Relaxed structures from a DFT study of Sn at the coincidence interface of Cu(111) with W(110)

They can include metastable forms and reference structures, such as a clean host or a free molecule. Learned potentials proposed many of the starting structures, and made any amorphous part.

A periodic cell (Cu119SnW64), relaxed in r2SCAN with the first 36 atoms held:
184
Lattice="0 8.7579 0 -12.641 0 0 0 0.7303 21.6054" pbc="T T T"
W -0.008 2.207 18.65
W -1.585 4.397 18.65
W -0.008 6.586 18.65
W -1.585 8.776 18.65
W -6.326 2.131 18.687
W -9.49 2.154 18.694
W -3.163 2.186 18.675
W -7.908 4.32 18.687
W -4.744 4.343 18.694
W -11.07 4.376 18.675
W -9.49 6.533 18.694
W -6.326 6.51 18.687
W -3.163 6.565 18.675
W -7.908 8.699 18.687
W -4.744 8.722 18.694
W -11.07 8.755 18.675
Cu -0.149 0.766 20.852
Cu -2.719 0.875 20.915
Cu -7.755 1.314 20.92
Cu -1.443 2.955 20.852
Cu -11.514 3.065 20.915
Cu -6.479 3.503 20.92
Cu -0.149 5.145 20.852
Cu -2.719 5.254 20.915
Cu -7.755 5.693 20.92
Cu -1.443 7.334 20.852
Cu -11.514 7.444 20.915
Cu -6.479 7.882 20.92
Cu -10.264 1.044 20.977
Cu -5.219 1.21 20.967
Cu -3.969 3.233 20.977
Cu -9.015 3.4 20.967
Cu -10.264 5.423 20.977
Cu -5.219 5.589 20.967
Cu -3.969 7.612 20.977
Cu -9.015 7.779 20.967
Cu -0.151 1.72 1.345
Cu -1.424 3.908 1.344
Cu -0.152 6.099 1.341
Cu -1.424 8.289 1.342
Cu -2.699 1.749 1.379
Cu -10.236 1.81 1.417
Cu -7.726 1.892 1.426
Cu -5.238 1.861 1.435
Cu -11.518 3.94 1.377
Cu -3.974 3.998 1.412
Cu -8.976 4.054 1.431
Cu -6.486 4.082 1.422
Cu -2.696 6.13 1.373
Cu -10.241 6.192 1.411
Cu -5.238 6.242 1.432
Cu -7.728 6.273 1.425
Cu -11.516 8.322 1.376
Cu -8.973 8.433 1.437
Cu -3.976 8.376 1.417
Cu -6.485 8.457 1.431
Cu -11.518 1.068 3.429
Cu -1.407 1.052 3.41
Cu -0.145 3.242 3.409
Cu -2.675 3.252 3.431
Cu -11.522 5.447 3.423
Cu -1.406 5.431 3.404
Cu -2.671 7.635 3.428
Cu -0.144 7.623 3.402
Cu -8.98 1.103 3.496
Cu -6.47 1.099 3.499
Cu -3.947 1.081 3.47
Cu -10.25 3.276 3.463
Cu -7.727 3.3 3.492
Cu -5.21 3.29 3.483
Cu -8.995 5.489 3.478
Cu -6.47 5.492 3.49
Cu -3.934 5.468 3.452
Cu -10.252 7.66 3.461
Cu -7.726 7.675 3.507
Cu -5.208 7.666 3.497
Cu -2.641 0.336 5.493
Cu -0.134 0.329 5.477
Cu -10.262 0.355 5.523
Cu -11.522 2.525 5.493
Cu -6.452 2.523 5.529
Cu -3.905 2.535 5.522
Cu -1.386 2.515 5.479
Cu -10.27 4.735 5.515
Cu -2.634 4.716 5.486
Cu -0.134 4.707 5.472
Cu -7.759 4.776 5.516
Cu -5.145 4.766 5.499
Cu -11.525 6.908 5.486
Cu -3.898 6.928 5.518
Cu -1.381 6.898 5.47
Cu -7.721 0.362 5.576
Cu -5.179 0.353 5.56
Cu -8.996 2.553 5.552
Cu -9.002 6.945 5.55
Cu -6.453 6.948 5.573
Cu -2.599 6.16 7.548
Cu -0.128 1.731 7.564
Cu -10.288 1.808 7.584
Cu -7.759 1.832 7.646
Cu -5.115 1.816 7.626
Cu -2.592 1.768 7.56
Cu -11.541 3.95 7.555
Cu -1.349 3.93 7.552
Cu -3.806 4.008 7.59
Cu -9.066 4.055 7.619
Cu -0.129 6.117 7.556
Cu -10.284 6.199 7.572
Cu -5.12 6.343 7.627
Cu -11.535 8.328 7.559
Cu -1.359 8.307 7.556
Cu -9.02 8.447 7.616
Cu -3.853 8.41 7.587
Sn -6.437 4.097 7.681
Cu -7.757 6.362 7.655
Cu -6.439 8.481 7.659
Cu -2.597 3.169 9.635
Cu -10.27 3.284 9.64
Cu -11.494 5.319 9.641
Cu -3.864 5.552 9.637
Cu -2.626 7.557 9.632
Cu -10.248 7.671 9.633
Cu -11.496 0.932 9.653
Cu -1.37 0.859 9.684
Cu -3.861 1.166 9.658
Cu -9.008 1.275 9.705
Cu -0.106 3.032 9.691
Cu -1.373 5.247 9.673
Cu -9.009 5.66 9.694
Cu -0.108 7.413 9.692
Cu -5.125 7.91 9.711
Cu -6.419 1.421 9.776
Cu -5.063 3.502 9.794
Cu -7.776 3.581 9.837
Cu -6.416 5.833 9.81
Cu -7.726 7.976 9.756
W -11.058 2.185 11.922
W -1.582 2.204 11.924
W -9.479 4.346 11.936
W -12.64 4.397 11.919
W -3.168 4.369 11.913
W -4.744 6.528 11.938
W -11.06 6.566 11.917
W -1.582 6.583 11.919
W -9.479 8.721 11.938
W -3.162 8.745 11.923
W -12.639 8.775 11.928
W -7.898 2.125 11.978
W -4.748 2.139 11.964
W -6.323 4.323 11.989
W -7.904 6.513 11.962
W -6.324 8.697 11.965
W -6.324 2.143 14.201
W -9.487 2.16 14.184
W -3.163 2.172 14.172
W -0.003 2.189 14.163
W -7.907 4.339 14.195
W -4.742 4.347 14.186
W -11.065 4.367 14.169
W -1.585 4.376 14.161
W -9.487 6.54 14.182
W -6.324 6.528 14.195
W -3.164 6.55 14.169
W -0.003 6.566 14.162
W -11.064 8.744 14.17
W -7.906 8.714 14.196
W -4.743 8.721 14.186
W -1.584 8.753 14.163
W -11.064 2.177 16.433
W -4.742 2.16 16.448
W -1.584 2.188 16.423
W -9.486 4.351 16.445
W -3.164 4.366 16.434
W -0.003 4.378 16.422
W -4.743 6.539 16.447
W -11.064 6.556 16.432
W -1.585 6.567 16.422
W -9.485 8.729 16.445
W -3.164 8.744 16.433
W -0.002 8.756 16.422
W -7.907 2.148 16.452
W -6.324 4.338 16.453
W -7.905 6.527 16.451
W -6.323 8.716 16.453

A periodic cell (Cu119SnW64), relaxed in r2SCAN with the first 36 atoms held:
184
Lattice="0 8.7579 0 -12.641 0 0 0 0.7303 21.6054" pbc="T T T"
W -0.008 2.207 18.65
W -1.585 4.397 18.65
W -0.008 6.586 18.65
W -1.585 8.776 18.65
W -6.326 2.131 18.687
W -9.49 2.154 18.694
W -3.163 2.186 18.675
W -7.908 4.32 18.687
W -4.744 4.343 18.694
W -11.07 4.376 18.675
W -9.49 6.533 18.694
W -6.326 6.51 18.687
W -3.163 6.565 18.675
W -7.908 8.699 18.687
W -4.744 8.722 18.694
W -11.07 8.755 18.675
Cu -0.149 0.766 20.852
Cu -2.719 0.875 20.915
Cu -7.755 1.314 20.92
Cu -1.443 2.955 20.852
Cu -11.514 3.065 20.915
Cu -6.479 3.503 20.92
Cu -0.149 5.145 20.852
Cu -2.719 5.254 20.915
Cu -7.755 5.693 20.92
Cu -1.443 7.334 20.852
Cu -11.514 7.444 20.915
Cu -6.479 7.882 20.92
Cu -10.264 1.044 20.977
Cu -5.219 1.21 20.967
Cu -3.969 3.233 20.977
Cu -9.015 3.4 20.967
Cu -10.264 5.423 20.977
Cu -5.219 5.589 20.967
Cu -3.969 7.612 20.977
Cu -9.015 7.779 20.967
Cu -0.15 1.716 1.341
Cu -1.422 3.907 1.339
Cu -0.15 6.097 1.34
Cu -1.423 8.284 1.342
Cu -2.696 1.749 1.373
Cu -10.238 1.811 1.411
Cu -7.726 1.898 1.424
Cu -5.237 1.867 1.431
Cu -11.515 3.941 1.372
Cu -3.974 4 1.412
Cu -8.973 4.058 1.432
Cu -6.485 4.088 1.429
Cu -2.698 6.128 1.376
Cu -10.235 6.19 1.415
Cu -5.238 6.243 1.439
Cu -7.724 6.275 1.43
Cu -11.515 8.318 1.376
Cu -8.972 8.435 1.432
Cu -3.975 8.377 1.413
Cu -6.484 8.463 1.427
Cu -1.408 1.049 3.402
Cu -11.517 1.066 3.422
Cu -0.143 3.242 3.396
Cu -2.671 3.257 3.42
Cu -11.517 5.448 3.422
Cu -1.406 5.432 3.401
Cu -2.677 7.631 3.429
Cu -0.143 7.62 3.403
Cu -8.984 1.111 3.481
Cu -6.469 1.121 3.491
Cu -3.943 1.088 3.455
Cu -10.252 3.283 3.453
Cu -7.725 3.312 3.495
Cu -5.208 3.302 3.485
Cu -8.98 5.488 3.495
Cu -6.468 5.496 3.513
Cu -3.945 5.465 3.468
Cu -10.245 7.657 3.461
Cu -7.722 7.686 3.502
Cu -5.211 7.675 3.492
Cu -2.65 0.338 5.482
Cu -0.132 0.33 5.467
Cu -10.249 0.355 5.513
Cu -7.717 0.38 5.547
Cu -5.183 0.371 5.531
Cu -11.519 2.53 5.476
Cu -1.382 2.521 5.459
Cu -8.998 2.573 5.525
Cu -6.45 2.58 5.545
Cu -3.9 2.556 5.494
Cu -10.253 4.74 5.515
Cu -2.643 4.723 5.481
Cu -0.131 4.711 5.465
Cu -11.513 6.909 5.485
Cu -3.919 6.921 5.524
Cu -1.387 6.899 5.468
Cu -5.184 4.747 5.565
Cu -7.713 4.756 5.584
Cu -8.977 6.937 5.557
Cu -6.45 6.942 5.573
Cu -0.126 1.749 7.54
Cu -2.596 1.787 7.53
Cu -7.771 1.906 7.541
Cu -5.1 1.889 7.522
Cu -1.359 3.944 7.537
Cu -11.53 3.962 7.542
Cu -0.126 6.125 7.546
Cu -2.603 6.166 7.541
Cu -11.529 8.338 7.544
Cu -1.36 8.321 7.538
Cu -10.283 1.821 7.557
Cu -3.862 4.038 7.573
Cu -9.003 4.07 7.607
Cu -10.273 6.198 7.569
Cu -5.157 6.244 7.624
Cu -9.001 8.428 7.598
Cu -6.436 8.43 7.595
Cu -3.869 8.392 7.567
Cu -6.433 4.082 7.662
Cu -7.713 6.261 7.65
Cu -11.512 0.958 9.631
Cu -3.788 1.157 9.628
Cu -2.596 3.2 9.612
Cu -10.266 3.309 9.619
Cu -11.501 5.337 9.635
Cu -3.826 5.59 9.637
Cu -2.595 7.592 9.619
Cu -10.265 7.692 9.627
Cu -1.342 0.89 9.658
Cu -9.068 1.264 9.679
Sn -6.417 1.438 9.681
Cu -0.105 3.06 9.672
Cu -5.05 3.603 9.739
Cu -1.36 5.267 9.662
Cu -9.032 5.674 9.69
Cu -0.105 7.432 9.674
Cu -5.093 7.836 9.696
Cu -7.756 7.883 9.731
Cu -7.777 3.655 9.781
Cu -6.411 5.775 9.766
W -11.055 2.185 11.907
W -1.585 2.203 11.909
W -9.491 4.348 11.933
W -3.158 4.369 11.912
W 0.001 4.394 11.918
W -4.745 6.518 11.944
W -11.06 6.563 11.914
W -1.582 6.581 11.914
W -9.478 8.715 11.939
W -3.164 8.739 11.922
W -12.639 8.773 11.915
W -7.927 2.143 12.006
W -4.723 2.155 11.975
W -6.326 4.319 11.975
W -7.902 6.504 11.962
W -6.324 8.676 12.005
W -6.324 2.147 14.208
W -9.491 2.16 14.187
W -3.163 2.171 14.171
W -0.004 2.185 14.156
W -7.909 4.339 14.201
W -4.741 4.346 14.189
W -11.067 4.364 14.167
W -1.583 4.373 14.159
W -9.487 6.536 14.182
W -6.324 6.518 14.2
W -3.163 6.547 14.168
W -0.003 6.565 14.16
W -11.065 8.743 14.165
W -7.908 8.71 14.202
W -4.742 8.718 14.192
W -1.585 8.752 14.158
W -11.066 2.176 16.433
W -4.742 2.159 16.448
W -1.583 2.188 16.422
W -9.487 4.349 16.444
W -3.163 4.365 16.432
W -0.003 4.377 16.421
W -4.742 6.537 16.448
W -11.065 6.555 16.431
W -1.584 6.566 16.421
W -9.488 8.728 16.445
W -3.163 8.744 16.433
W -0.003 8.756 16.421
W -7.907 2.147 16.453
W -6.323 4.337 16.455
W -7.906 6.526 16.454
W -6.324 8.714 16.454

A periodic cell (Cu119SnW64), relaxed in r2SCAN with the first 36 atoms held:
184
Lattice="0 8.7579 0 -12.641 0 0 0 0.7303 21.6054" pbc="T T T"
W -0.008 2.207 18.65
W -1.585 4.397 18.65
W -0.008 6.586 18.65
W -1.585 8.776 18.65
W -6.326 2.131 18.687
W -9.49 2.154 18.694
W -3.163 2.186 18.675
W -7.908 4.32 18.687
W -4.744 4.343 18.694
W -11.07 4.376 18.675
W -9.49 6.533 18.694
W -6.326 6.51 18.687
W -3.163 6.565 18.675
W -7.908 8.699 18.687
W -4.744 8.722 18.694
W -11.07 8.755 18.675
Cu -0.149 0.766 20.852
Cu -2.719 0.875 20.915
Cu -7.755 1.314 20.92
Cu -1.443 2.955 20.852
Cu -11.514 3.065 20.915
Cu -6.479 3.503 20.92
Cu -0.149 5.145 20.852
Cu -2.719 5.254 20.915
Cu -7.755 5.693 20.92
Cu -1.443 7.334 20.852
Cu -11.514 7.444 20.915
Cu -6.479 7.882 20.92
Cu -10.264 1.044 20.977
Cu -5.219 1.21 20.967
Cu -3.969 3.233 20.977
Cu -9.015 3.4 20.967
Cu -10.264 5.423 20.977
Cu -5.219 5.589 20.967
Cu -3.969 7.612 20.977
Cu -9.015 7.779 20.967
Cu -0.139 1.716 1.344
Cu -1.409 3.906 1.338
Cu -0.138 6.097 1.342
Cu -1.412 8.283 1.345
Cu -2.684 1.746 1.373
Cu -10.225 1.81 1.414
Cu -7.714 1.894 1.424
Cu -5.226 1.861 1.43
Cu -11.504 3.94 1.373
Cu -3.961 3.995 1.411
Cu -8.963 4.058 1.43
Cu -6.473 4.082 1.427
Cu -2.685 6.125 1.377
Cu -10.223 6.192 1.412
Cu -5.223 6.235 1.44
Cu -7.711 6.273 1.43
Cu -11.503 8.319 1.377
Cu -8.958 8.434 1.437
Cu -3.962 8.372 1.414
Cu -6.471 8.458 1.428
Cu -1.382 1.044 3.409
Cu -11.494 1.066 3.428
Cu -0.117 3.24 3.401
Cu -2.639 3.251 3.415
Cu -11.492 5.447 3.421
Cu -1.378 5.428 3.405
Cu -2.652 7.622 3.434
Cu -0.118 7.619 3.408
Cu -8.959 1.106 3.493
Cu -6.448 1.109 3.493
Cu -3.918 1.076 3.453
Cu -10.228 3.279 3.457
Cu -7.712 3.308 3.49
Cu -5.187 3.292 3.479
Cu -8.961 5.49 3.491
Cu -6.447 5.484 3.509
Cu -3.917 5.452 3.469
Cu -10.223 7.658 3.462
Cu -7.696 7.68 3.51
Cu -5.185 7.654 3.489
Cu -5.149 0.321 5.509
Cu -2.601 0.321 5.489
Cu -0.089 0.322 5.48
Cu -10.22 0.35 5.522
Cu -11.477 2.523 5.488
Cu -1.333 2.512 5.468
Cu -8.966 2.562 5.547
Cu -6.461 2.587 5.514
Cu -3.84 2.556 5.465
Cu -10.222 4.733 5.515
Cu -2.593 4.716 5.484
Cu -0.083 4.704 5.47
Cu -11.478 6.903 5.492
Cu -3.873 6.901 5.53
Cu -1.34 6.889 5.475
Cu -7.692 0.373 5.572
Cu -5.151 4.747 5.557
Cu -7.697 4.764 5.571
Cu -8.956 6.939 5.556
Cu -6.421 6.929 5.577
Cu -1.292 3.935 7.541
Cu -0.046 1.729 7.559
Cu -10.226 1.792 7.576
Cu -2.484 1.766 7.56
Cu -7.741 1.897 7.647
Sn -5.115 1.885 7.648
Cu -11.467 3.938 7.56
Cu -8.961 4.052 7.606
Cu -3.793 4.108 7.588
Cu -0.059 6.105 7.563
Cu -10.223 6.172 7.578
Cu -2.534 6.171 7.556
Cu -7.695 6.276 7.644
Cu -5.116 6.269 7.633
Cu -11.466 8.311 7.567
Cu -3.787 8.346 7.595
Cu -1.284 8.301 7.554
Cu -8.962 8.418 7.615
Cu -6.434 4.169 7.667
Cu -6.436 8.396 7.652
Cu -10.173 3.236 9.629
Cu -2.549 3.228 9.616
Cu -3.804 5.606 9.649
Cu -10.176 7.61 9.64
Cu -2.545 7.599 9.64
Cu -11.418 0.897 9.666
Cu -1.278 0.879 9.665
Cu -8.943 1.216 9.682
Cu -3.743 1.183 9.731
Cu -0.041 3.027 9.691
Cu -11.421 5.275 9.667
Cu -1.309 5.266 9.663
Cu -8.93 5.6 9.673
Cu -0.037 7.397 9.7
Cu -5.075 7.921 9.733
Cu -6.405 1.416 9.844
Cu -7.674 3.556 9.752
Cu -5.066 3.583 9.775
Cu -6.372 5.801 9.768
Cu -7.673 7.928 9.754
W -11.072 2.193 11.918
W -1.605 2.199 11.909
W -9.495 4.353 11.928
W -3.182 4.36 11.913
W -0.015 4.396 11.923
W -4.762 6.519 11.948
W -11.071 6.572 11.925
W -1.595 6.574 11.921
W -9.492 8.73 11.932
W -3.18 8.729 11.945
W -0.013 8.776 11.927
W -7.92 2.14 11.964
W -4.762 2.144 11.971
W -6.345 4.321 11.971
W -7.915 6.515 11.959
W -6.336 8.691 11.979
W -6.336 2.147 14.198
W -9.498 2.165 14.181
W -3.173 2.17 14.173
W -0.014 2.188 14.161
W -7.918 4.341 14.193
W -4.753 4.345 14.187
W -11.074 4.369 14.168
W -1.595 4.371 14.16
W -9.496 6.543 14.181
W -6.335 6.524 14.197
W -3.174 6.544 14.173
W -0.013 6.565 14.163
W -11.074 8.749 14.169
W -7.918 8.719 14.194
W -4.753 8.72 14.192
W -1.593 8.751 14.165
W -11.07 2.178 16.433
W -4.748 2.159 16.448
W -1.589 2.188 16.422
W -9.491 4.352 16.444
W -3.169 4.365 16.435
W -0.009 4.378 16.422
W -4.748 6.538 16.449
W -11.069 6.556 16.432
W -1.59 6.566 16.422
W -9.492 8.731 16.444
W -3.169 8.743 16.435
W -0.008 8.757 16.422
W -7.913 2.15 16.451
W -6.329 4.338 16.453
W -7.911 6.529 16.45
W -6.33 8.716 16.453

A periodic cell (Cu119SnW64), relaxed in r2SCAN with the first 36 atoms held:
184
Lattice="0 8.7579 0 -12.641 0 0 0 0.7303 21.6054" pbc="T T T"
W -0.008 2.207 18.65
W -1.585 4.397 18.65
W -0.008 6.586 18.65
W -1.585 8.776 18.65
W -6.326 2.131 18.687
W -9.49 2.154 18.694
W -3.163 2.186 18.675
W -7.908 4.32 18.687
W -4.744 4.343 18.694
W -11.07 4.376 18.675
W -9.49 6.533 18.694
W -6.326 6.51 18.687
W -3.163 6.565 18.675
W -7.908 8.699 18.687
W -4.744 8.722 18.694
W -11.07 8.755 18.675
Cu -0.149 0.766 20.852
Cu -2.719 0.875 20.915
Cu -7.755 1.314 20.92
Cu -1.443 2.955 20.852
Cu -11.514 3.065 20.915
Cu -6.479 3.503 20.92
Cu -0.149 5.145 20.852
Cu -2.719 5.254 20.915
Cu -7.755 5.693 20.92
Cu -1.443 7.334 20.852
Cu -11.514 7.444 20.915
Cu -6.479 7.882 20.92
Cu -10.264 1.044 20.977
Cu -5.219 1.21 20.967
Cu -3.969 3.233 20.977
Cu -9.015 3.4 20.967
Cu -10.264 5.423 20.977
Cu -5.219 5.589 20.967
Cu -3.969 7.612 20.977
Cu -9.015 7.779 20.967
Cu -0.165 1.69 1.335
Cu -1.439 3.877 1.335
Cu -0.166 6.067 1.339
Cu -1.439 8.256 1.333
Cu -2.716 1.723 1.366
Cu -10.253 1.792 1.414
Cu -5.259 1.847 1.431
Cu -7.745 1.877 1.431
Cu -11.532 3.917 1.374
Cu -8.991 4.04 1.436
Cu -3.994 3.978 1.41
Cu -6.506 4.069 1.426
Cu -2.714 6.1 1.37
Cu -10.256 6.17 1.419
Cu -5.256 6.225 1.437
Cu -7.746 6.258 1.431
Cu -11.532 8.294 1.373
Cu -8.994 8.416 1.441
Cu -6.504 8.445 1.432
Cu -3.994 8.355 1.409
Cu -11.551 1.025 3.417
Cu -3.98 1.048 3.447
Cu -1.441 1.004 3.387
Cu -2.709 3.209 3.414
Cu -0.177 3.194 3.396
Cu -11.555 5.403 3.429
Cu -1.44 5.374 3.399
Cu -2.706 7.585 3.414
Cu -0.179 7.569 3.396
Cu -9.02 1.077 3.496
Cu -6.504 1.086 3.504
Cu -10.281 3.247 3.457
Cu -7.76 3.278 3.501
Cu -5.248 3.268 3.482
Cu -3.974 5.426 3.462
Cu -9.02 5.459 3.494
Cu -6.504 5.468 3.502
Cu -10.289 7.621 3.469
Cu -5.239 7.641 3.495
Cu -7.76 7.656 3.507
Cu -0.182 0.256 5.447
Cu -10.305 0.307 5.522
Cu -5.231 0.325 5.543
Cu -2.704 0.268 5.455
Cu -11.555 2.472 5.47
Cu -9.032 2.526 5.548
Cu -3.977 2.492 5.487
Cu -1.441 2.451 5.452
Cu -2.7 4.64 5.487
Cu -0.182 4.632 5.479
Cu -10.3 4.689 5.521
Cu -5.234 4.709 5.543
Cu -11.574 6.843 5.497
Cu -1.441 6.8 5.452
Cu -3.955 6.862 5.518
Cu -7.767 0.347 5.569
Cu -6.505 2.537 5.557
Cu -7.766 4.728 5.561
Cu -9.036 6.903 5.554
Cu -6.499 6.912 5.565
Cu -2.731 1.707 7.482
Cu -0.163 1.682 7.487
Cu -11.573 3.888 7.549
Cu -1.446 8.17 7.459
Cu -10.309 1.764 7.566
Cu -5.246 1.808 7.58
Cu -7.775 1.863 7.616
Cu -3.966 3.922 7.557
Cu -1.443 3.85 7.564
Cu -9.041 4.021 7.6
Cu -6.509 4.048 7.616
Cu -2.698 6.038 7.567
Cu -0.192 6.023 7.575
Cu -10.321 6.139 7.575
Cu -7.774 6.24 7.622
Cu -5.227 6.184 7.598
Cu -11.579 8.262 7.555
Cu -3.961 8.302 7.563
Cu -9.045 8.394 7.603
Cu -6.506 8.419 7.619
Sn -1.468 0.745 9.638
Cu -4.096 1.011 9.624
Cu -10.263 3.236 9.625
Cu -5.283 3.333 9.649
Cu -11.504 5.254 9.647
Cu -4.047 5.334 9.627
Cu -10.267 7.612 9.622
Cu -11.45 0.905 9.652
Cu -9.013 1.216 9.672
Cu -6.538 1.282 9.708
Cu -0.119 3.037 9.676
Cu -2.792 3.084 9.653
Cu -7.778 3.499 9.725
Cu -1.469 5.148 9.717
Cu -9.028 5.59 9.676
Cu -6.519 5.661 9.713
Cu -2.818 7.328 9.693
Cu -0.119 7.282 9.732
Cu -5.278 7.722 9.65
Cu -7.779 7.87 9.726
W -7.881 2.134 11.949
W -11.04 2.189 11.927
W -4.721 2.167 11.931
W -9.459 4.34 11.928
W -6.301 4.327 11.944
W -12.621 4.4 11.928
W -3.139 4.387 11.923
W -4.723 6.537 11.918
W -11.034 6.555 11.913
W -1.559 6.586 11.947
W -9.463 8.719 11.923
W -6.299 8.706 11.939
W -1.558 2.233 11.98
W -7.88 6.512 11.951
W -12.595 8.764 11.975
W -3.16 8.751 11.955
W -12.627 2.196 14.179
W -9.47 2.164 14.177
W -6.31 2.155 14.181
W -3.154 2.187 14.18
W -7.89 4.341 14.183
W -11.048 4.371 14.171
W -4.732 4.359 14.176
W -1.571 4.389 14.176
W -9.468 6.542 14.177
W -6.311 6.533 14.181
W -12.626 6.568 14.176
W -3.155 6.56 14.176
W -11.044 8.746 14.177
W -7.891 8.721 14.18
W -4.733 8.734 14.177
W -1.571 8.759 14.184
W -11.053 2.18 16.434
W -7.897 2.152 16.447
W -4.738 2.166 16.443
W -1.577 2.194 16.428
W -6.317 4.342 16.446
W -12.635 4.382 16.427
W -9.475 4.353 16.442
W -3.158 4.372 16.436
W -7.896 6.53 16.446
W -4.738 6.544 16.443
W -11.053 6.558 16.434
W -1.577 6.571 16.428
W -9.474 8.732 16.444
W -6.318 8.721 16.447
W -12.634 8.76 16.427
W -3.159 8.75 16.435

A periodic cell (Cu119SnW64), relaxed in r2SCAN with the first 36 atoms held:
184
Lattice="0 8.7579 0 -12.641 0 0 0 0.7303 21.6054" pbc="T T T"
W -0.008 2.207 18.65
W -1.585 4.397 18.65
W -0.008 6.586 18.65
W -1.585 8.776 18.65
W -6.326 2.131 18.687
W -9.49 2.154 18.694
W -3.163 2.186 18.675
W -7.908 4.32 18.687
W -4.744 4.343 18.694
W -11.07 4.376 18.675
W -9.49 6.533 18.694
W -6.326 6.51 18.687
W -3.163 6.565 18.675
W -7.908 8.699 18.687
W -4.744 8.722 18.694
W -11.07 8.755 18.675
Cu -0.149 0.766 20.852
Cu -2.719 0.875 20.915
Cu -7.755 1.314 20.92
Cu -1.443 2.955 20.852
Cu -11.514 3.065 20.915
Cu -6.479 3.503 20.92
Cu -0.149 5.145 20.852
Cu -2.719 5.254 20.915
Cu -7.755 5.693 20.92
Cu -1.443 7.334 20.852
Cu -11.514 7.444 20.915
Cu -6.479 7.882 20.92
Cu -10.264 1.044 20.977
Cu -5.219 1.21 20.967
Cu -3.969 3.233 20.977
Cu -9.015 3.4 20.967
Cu -10.264 5.423 20.977
Cu -5.219 5.589 20.967
Cu -3.969 7.612 20.977
Cu -9.015 7.779 20.967
Cu -0.135 1.715 1.342
Cu -1.408 3.905 1.338
Cu -0.135 6.096 1.339
Cu -1.409 8.284 1.341
Cu -2.682 1.747 1.373
Cu -10.219 1.81 1.412
Cu -7.707 1.897 1.425
Cu -5.221 1.864 1.435
Cu -11.5 3.938 1.373
Cu -3.959 3.999 1.41
Cu -8.957 4.058 1.429
Cu -6.469 4.087 1.426
Cu -2.682 6.128 1.372
Cu -10.22 6.192 1.408
Cu -5.221 6.246 1.437
Cu -7.709 6.278 1.425
Cu -11.499 8.319 1.372
Cu -8.954 8.437 1.433
Cu -3.959 8.376 1.417
Cu -6.466 8.463 1.432
Cu -1.378 1.046 3.405
Cu -11.486 1.067 3.421
Cu -0.114 3.239 3.4
Cu -2.644 3.252 3.419
Cu -11.486 5.447 3.414
Cu -1.373 5.429 3.395
Cu -2.645 7.629 3.429
Cu -0.111 7.622 3.397
Cu -8.948 1.111 3.489
Cu -6.437 1.118 3.503
Cu -3.914 1.084 3.462
Cu -10.218 3.279 3.455
Cu -7.695 3.311 3.493
Cu -5.18 3.3 3.481
Cu -8.956 5.494 3.481
Cu -6.44 5.502 3.498
Cu -3.912 5.468 3.455
Cu -10.217 7.661 3.455
Cu -7.691 7.689 3.508
Cu -5.179 7.674 3.502
Cu -2.606 0.332 5.487
Cu -0.081 0.33 5.466
Cu -10.201 0.357 5.513
Cu -11.468 2.527 5.483
Cu -3.871 2.543 5.5
Cu -1.342 2.514 5.463
Cu -8.937 2.563 5.545
Cu -6.409 2.572 5.547
Cu -10.21 4.736 5.506
Cu -2.589 4.724 5.46
Cu -0.077 4.708 5.458
Cu -7.688 4.773 5.543
Cu -5.14 4.761 5.528
Cu -11.465 6.908 5.479
Cu -8.939 6.946 5.548
Cu -3.87 6.919 5.529
Cu -1.332 6.899 5.457
Cu -7.665 0.381 5.577
Cu -5.141 0.364 5.553
Cu -6.405 6.947 5.584
Cu -0.053 1.744 7.545
Cu -2.543 1.78 7.534
Cu -1.28 3.946 7.518
Cu -11.455 3.95 7.546
Cu -3.77 4.049 7.494
Cu -6.438 4.102 7.544
Cu -0.049 6.123 7.542
Cu -2.53 6.188 7.531
Cu -11.456 8.328 7.55
Cu -1.286 8.328 7.526
Cu -10.206 1.801 7.565
Cu -5.104 1.845 7.568
Cu -7.665 1.887 7.623
Cu -8.949 4.052 7.589
Cu -10.208 6.184 7.563
Cu -7.666 6.279 7.635
Cu -5.099 6.258 7.633
Cu -8.938 8.426 7.601
Cu -3.823 8.4 7.584
Cu -6.381 8.451 7.654
Cu -1.263 0.93 9.643
Cu -3.764 1.174 9.646
Cu -10.171 3.241 9.622
Cu -2.453 3.221 9.603
Cu -1.261 5.293 9.636
Cu -10.169 7.623 9.626
Cu -2.495 7.668 9.605
Cu -11.404 0.909 9.652
Cu -8.925 1.223 9.664
Cu -6.395 1.313 9.732
Cu -12.637 3.048 9.677
Cu -7.716 3.54 9.728
Sn -5.059 3.571 9.655
Cu -11.404 5.294 9.652
Cu -8.931 5.608 9.66
Cu -3.703 5.696 9.664
Cu -0.018 7.426 9.676
Cu -7.68 7.92 9.737
Cu -5.048 7.909 9.727
Cu -6.395 5.846 9.79
W -11.071 2.191 11.912
W -1.597 2.193 11.917
W -9.493 4.353 11.921
W -3.168 4.364 11.939
W -0.017 4.396 11.913
W -11.074 6.571 11.916
W -1.596 6.575 11.903
W -9.496 8.731 11.925
W -3.18 8.729 11.921
W -0.014 8.774 11.916
W -7.917 2.129 11.958
W -4.766 2.116 11.994
W -6.372 4.33 12.02
W -7.931 6.52 11.957
W -4.765 6.52 11.956
W -6.344 8.69 11.966
W -6.338 2.139 14.205
W -9.498 2.163 14.176
W -3.173 2.163 14.178
W -0.015 2.186 14.157
W -7.924 4.34 14.2
W -4.753 4.344 14.2
W -11.077 4.367 14.163
W -1.596 4.371 14.157
W -9.5 6.542 14.179
W -6.339 6.527 14.204
W -3.174 6.547 14.172
W -0.015 6.565 14.157
W -11.076 8.747 14.165
W -7.919 8.716 14.191
W -4.755 8.714 14.191
W -1.594 8.747 14.159
W -11.071 2.177 16.431
W -4.749 2.156 16.449
W -1.588 2.187 16.422
W -9.495 4.351 16.445
W -3.169 4.364 16.435
W -0.008 4.377 16.421
W -11.071 6.556 16.431
W -1.59 6.565 16.42
W -9.493 8.73 16.442
W -3.169 8.741 16.435
W -0.008 8.756 16.42
W -7.915 2.148 16.451
W -6.331 4.337 16.455
W -7.913 6.528 16.451
W -4.749 6.537 16.45
W -6.33 8.715 16.455
